the gas-phase dissociative electron attachment e⁻ + phenol → OPh⁻ + H by PBE0-D3(BJ)//ωB97X-D3(BJ) (remark: not checked against measurements) -> thermochemical onset at 0 K 1.39 eV
clean W(110) vs. a-Si<sub>3</sub>N<sub>4</sub>, σ(NH<sub>2</sub>) = 4.3 nm⁻², σ(NH) = 4.3 nm⁻², initial uptake of dicarbonyl(methylcyclopentadienyl)(nitrosyl)molybdenum after the inhibitor acetylacetone (enol) (100 Pa; a layer with a one-molecule gap in each cell wherever it stays), partial pressure of the precursor: 10 Pa by transition-state theory on r2SCAN+rVV10 (no better than guessing on published processes) (remark: this method missed its lab check on sticking probabilities; first steps on ideal surfaces, not a film's selectivity; one patch of a glass that a learned potential made; the slab has a lower form; this approach missed its lab check on selectivity; uptake on W(110) may be too high) -> base-10 logarithm of the uptake rate on W(110) relative to Si<sub>3</sub>N<sub>4</sub> at 150 °C 11.4, base-10 logarithm of the uptake rate on W(110) relative to Si<sub>3</sub>N<sub>4</sub> at 250 °C 10.3, base-10 logarithm of the uptake rate on W(110) relative to Si<sub>3</sub>N<sub>4</sub> at 350 °C 9.5